Simulation summary

## ZrOsGa [P-62m]
BEEF-vdW results
formation energy per atom: -0.5 eV atom⁻¹

## monoclinic NaAl2S3I [Cm]
DFT (PBEsol) results
V/N: 26 Å3/atom

## tetragonal TiGeO4 [I-4m2], ε_biax = -2.4% in the (110) plane
SevenNet-l3i5 (machine-learned potential) results
remark: without LO-TO splitting
maximum zone-center phonon frequency (no LO-TO splitting): 696 cm⁻¹

## monoclinic ordered Mg0.4Cd0.2Hg0.2Zn0.2Se [Cm]
SevenNet-l3i5 (machine-learned potential) results
formation energy per atom: -0.8 eV atom⁻¹

## TaIr2In [Fm-3m]
MACE-MPA-0 (machine-learned potential) results
remark: without LO-TO splitting
maximum zone-center phonon frequency (no LO-TO splitting): 168 cm⁻¹

## tetragonal Sc2HfAu [P4/mmm], constrained to the Sc2HfCu lattice
DFT (PBEsol) results
remark: without LO-TO splitting
maximum zone-center phonon frequency (no LO-TO splitting): 237 cm⁻¹

## trigonal TiPt2S3Se3 [P3m1], ε_biax = -4.5% in the (0001) plane
r²SCAN+D3(BJ) results
(0001) out-of-plane strain: 5.845 %

## tetragonal Ta5Cr [P4/mmm]
r²SCAN+rVV10 results
V/N: 17 Å3/atom

## trigonal ZrSnSSe3 [P3m1], P = 1 GPa
rVV10 results
remark: without LO-TO splitting
maximum zone-center phonon frequency (no LO-TO splitting): 289 cm⁻¹

## tetragonal Cr5Al [P4/mmm]
r2SCAN meta-GGA results
remark: doubtful
unit-cell parameter a: 2.981 Å
length of lattice vector c: 8.916 Å
mass density: 6.016 g/cm^3
average nearest-neighbour interatomic distance: 2.556 Å

## orthorhombic RbKPdBr4 [Pmmm], +3.38% [001]/[100] shear strain
r2SCAN meta-GGA results
ε(0): 5

## wurtzite lanthanum nitride [P6_3mc]
r2SCAN meta-GGA results
calculated VBM–CBM gap: 1.5 eV

## BiSbNb2O8 [I-4]
DFT-LDA results
average electron effective mass: 0.90 m_e

## BaAl2SiSe6 [P1]
PBEsol+D3 results
average electron effective mass: 0.42 m_e

## orthorhombic YAgTeSe [Cmm2]
DFT (PBEsol) results
remark: doubtful
ε(0): 20

## trigonal In3Ga3Sb5As [P3m1]
PET-OMat-S (machine-learned potential) results
V/N: 32 Å3/atom